D019 Ti3Sn (P63/mmc), Ga substituting for Sn, 1 in 6; MACE-MPA-0 (machine-learned potential); ΔE_sub: 0.03 eV
Sr2Ni2Sn2N (C2/m), (010) surface, 6.2 Å film; DFT-PBEsol; density of states N(E) averaged over approximately EF ± 0.2 eV: 0.547 states/eV per atom
rhombohedral mercury strontium zinc oxide Hg₄Sr₃ZnO₈ (R-3m, #166); r2SCAN+D3(BJ) (remark: doubtful); hole effective mass mh* harmonically averaged over directions: 2.295 mₑ
tetragonal intermetallic Ti₂Sn(001) surface (I4/mmm, #139), 4.5 Å thick film; DFT (r2SCAN); surface energy γ: 2.51 J m-2
trigonal lithium thallium gallium fluoride LiTl₂GaF₆(11-20) surface (P-3m1, #164), 11.7 Å thick film; DFT-PBEsol; EA: 2.53 eV
rhombohedral Ag₄GeSb₃Te₈ (R-3m, #166), neutral Ge_{Te} center (next to 3 Ag and 3 Sb), pure-element reservoirs, 32-atom supercell; DFT (LDA); formation energy E_f: 0.93 eV
Nb6VPt (I4/mmm); r2SCAN+SOC; density of states N(E) averaged over approximately EF ± 0.4 eV: 0.885 states/eV per atom
rhombohedral intermetallic HfPd₄Al₃ (R-3m, #166); DFT-PBEsol; volume: 15.1 Å³ per atom
A15 Nb₃Au, Rh_{Au} center, 1/8 substitution; vdW-DF-cx; density of states N(E) averaged over approximately EF ± 0.4 eV: 1.142 states/eV per atom
tetragonal intermetallic HfTaAg(101) surface (P4/nmm, #129), 12.8 Å thick film; hybrid DFT (HSE06); calculated bandgap energy: 0.00 eV
tetragonal Cu₂SiTe₄ (P-42m, #111), Ag_{Cu} center, 1/8 substitution; PET-MAD-S 1.6 (machine-learned potential); ΔE_sub: 0.16 eV
rhombohedral Mg₂Zn₃Se₂Te₃(11-20) surface (R3m, #160), 8.5 Å thick film; MACE-MPA-0+D3(BJ) (machine-learned potential); surface energy γ: 0.43 J m-2